DFT results

crystal  symmetry  theory  permittivity at 633 nm (ε1)  permittivity at 633 nm (ε2)
V4MoFe3  Pmmm  r2SCAN  4.7  24